Simulation summary

Task: estimate the mBEEF result for v_Ti⁰ (site 2 of 3) in Ti₆TaAlC₄ (titanium tantalum aluminum carbide) (P-6m2, no. 187) (supercell size: 48 atoms).
Answer: DOS near E_F (about ±0.4 eV) 0.424 states/eV per atom

Q: What does r²SCAN give for intermetallic V₅W₂Cr (I4/mmm, no. 139)?
A: The DOS near E_F (about ±0.4 eV) is 1.103 states/eV per atom.

Q: What does r²SCAN give for Na substituting for Li in LiO8 (P-1) (1 in 4)?
A: The DOS near E_F (about ±0.4 eV) is 0.297 states/eV per atom.

Task: estimate the GGA-PBEsol result for In_Bi in intermetallic YAuBi₂ (P4/mmm, no. 123) (1/16 substitution).
Answer: DOS near E_F (about ±0.4 eV) 0.461 states/eV per atom

Task: estimate the HSE result for F_C (site 3 of 3) in Ta₄Cr₃C₇ (tantalum chromium carbide) (R3, no. 146) (7.14% F-doped).
Answer: DOS near E_F (about ±0.4 eV) 0.179 states/eV per atom, spin polarization near the Fermi level -7.59 %, total spin moment per cell 13.24 Bohr magnetons and largest local spin magnetic moment μ_spin 2.484 Bohr magnetons

Task: estimate the DFT-LDA result for a neutral La vacancy (next to 2 Ge and 4 Se) in La5GeSe4 (I4/m) (30-atom cell).
Answer: DOS near E_F (about ±0.4 eV) 0.388 states/eV per atom

Task: estimate the HISS result for Ir_Ga⁰ in intermetallic Hf₅IrGa₂ (Fmmm, no. 69) (supercell size: 32 atoms).
Answer: DOS near E_F (about ±0.4 eV) 0.682 states/eV per atom

Task: estimate the HSE03 result for N_C in UB₂C (R-3m, no. 166) (1/6 substitution).
Answer: DOS near E_F (about ±0.4 eV) 0.303 states/eV per atom, spin polarization near the Fermi level 15.71 %, total spin moment per cell 11.48 Bohr magnetons and largest local spin magnetic moment μ_spin 1.722 Bohr magnetons

Q: What does r²SCAN give for Hf2W10Mo9C21 (P3) (middle pair)?
A: The DOS near E_F (about ±0.4 eV) is 0.298 states/eV per atom.

Q: What does HSE give for v_O⁰ in Sc₃ZnO (scandium zinc oxide) (Pm-3m, no. 221) (supercell size: 40 atoms)?
A: The DOS near E_F (about ±0.4 eV) is 0.416 states/eV per atom.

Q: What does r²SCAN give for v_Al⁰ in intermetallic TiCoAl (Cmcm, no. 63) (supercell size: 36 atoms)?
A: The DOS near E_F (about ±0.4 eV) is 0.775 states/eV per atom.

Task: estimate the r²SCAN result for v_Ca⁰ (site 1 of 2) in ordered Ca₄As₂.₅P₀.₅ (I-4, no. 82) (supercell size: 28 atoms).
Answer: DOS near E_F (about ±0.4 eV) 0.485 states/eV per atom

Task: estimate the r2SCAN+D3(BJ) result for Br_S (5-fold site) in Sc₃S₄ (scandium sulfide) (P-1, no. 2) (1/16 substitution).
Answer: DOS near E_F (about ±0.4 eV) 0.368 states/eV per atom

Task: estimate the r2SCAN+rVV10 result for Sn_Al in Ni₂AlO₄ (nickel aluminum oxide) (I4₁/amd, no. 141) (1/4 substitution).
Answer: DOS near E_F (about ±0.4 eV) 0.427 states/eV per atom, spin polarization near the Fermi level 77.03 %, total spin moment per cell 13 Bohr magnetons and largest local spin magnetic moment μ_spin 1.470 Bohr magnetons

Task: estimate the r²SCAN result for BaAgF₆ (barium silver fluoride) (C2/m, no. 12).
Answer: DOS near E_F (about ±0.4 eV) 0.403 states/eV per atom

Q: What does BEEF-vdW give for Ni2CuAl5 (R3m)?
A: The DOS near E_F (about ±0.4 eV) is 0.448 states/eV per atom.

Q: What does SOGGA give for Zr₃C₂S (P6₃/mmc, no. 194)?
A: The DOS near E_F (about ±0.4 eV) is 0.210 states/eV per atom.

Q: What does GGA-PBEsol give for Y_U in intermetallic UIr₂ (Fd-3m, no. 227) (1/8 substitution)?
A: The DOS near E_F (about ±0.4 eV) is 1.656 states/eV per atom, the spin polarization near the Fermi level is 29.89 % and the largest local spin magnetic moment μ_spin is 1.169 Bohr magnetons.

Task: estimate the HSE result for v_N⁰ (next to 6 Ta) in Ta₂NbN₃ (tantalum niobium nitride) (P6₃/mmc, no. 194) (supercell size: 48 atoms).
Answer: DOS near E_F (about ±0.4 eV) 0.233 states/eV per atom

Task: estimate the BEEF-vdW result for HfMnAu4 (P4/mmm).
Answer: DOS near E_F (about ±0.4 eV) 0.436 states/eV per atom, spin polarization near the Fermi level 12.01 % and largest local spin magnetic moment μ_spin 4.012 Bohr magnetons

Q: What does MS2 give for intermetallic Y₂HfRh₂ (P4/mbm, no. 127)?
A: The DOS near E_F (about ±0.4 eV) is 0.773 states/eV per atom.

Q: What does HSE give for Si substituting for Ge in La4Ge2As (I-42d) (1 in 8)?
A: The DOS near E_F (about ±0.4 eV) is 0.630 states/eV per atom.

Q: What does M06-SX give for Hf₂ZrSeTe₅ (P3m1, no. 156)?
A: The DOS near E_F (about ±0.4 eV) is 0.123 states/eV per atom.

Task: estimate the GGA-PBEsol result for Cu₂Cr₃SbS₈ (R-3m, no. 166).
Answer: DOS near E_F (about ±0.4 eV) 0.384 states/eV per atom, spin polarization near the Fermi level 53.42 % and largest local spin magnetic moment μ_spin 2.550 Bohr magnetons

Q: What does optB88-vdW give for intermetallic Pd₂Cu₁₃ (P-1, no. 2)?
A: The DOS near E_F (about ±0.4 eV) is 0.300 states/eV per atom.

Task: estimate the SG4 result for v_Ta⁰ (site 2 of 3) in TaMoC₂ (tantalum molybdenum carbide) (P-6, no. 174) (supercell size: 36 atoms).
Answer: DOS near E_F (about ±0.4 eV) 0.386 states/eV per atom

Q: What does HSE06+D3(BJ) give for hexagonal Sb2Te (P-3m1)?
A: The DOS near E_F (about ±0.4 eV) is 0.101 states/eV per atom.

Q: What does HSE give for Cd substituting for Al (site 4 of 7) in Ti4ZnAl11 (P4mm) (4.55% Cd)?
A: The DOS near E_F (about ±0.4 eV) is 0.302 states/eV per atom.

Task: estimate the HSE result for Oᵢ⁰ in Ti₂Rh₆B (titanium rhodium boride) (Fm-3m, no. 225) (supercell size: 36 atoms).
Answer: DOS near E_F (about ±0.4 eV) 0.445 states/eV per atom

Q: What does BEEF-vdW give for Hf_Ta⁰ in ordered Hf₀.₅Zr₀.₅Ta₂ (F-43m, no. 216) (supercell size: 24 atoms)?
A: The DOS near E_F (about ±0.4 eV) is 1.832 states/eV per atom.

Q: What does GGA-PBEsol give for a neutral Sn-on-Y antisite in Y4Sn3 (I-43d) (28-atom cell)?
A: The DOS near E_F (about ±0.4 eV) is 0.518 states/eV per atom.

Task: estimate the r²SCAN result for Sb substituting for Nb (site 5 of 5) in Nb5CrCN5 (Pm) (1 in 10) (remark: not the ground state).
Answer: DOS near E_F (about ±0.4 eV) 0.328 states/eV per atom, spin polarization near the Fermi level 9.49 %, total spin moment per cell 6.248 Bohr magnetons and largest local spin magnetic moment μ_spin 2.832 Bohr magnetons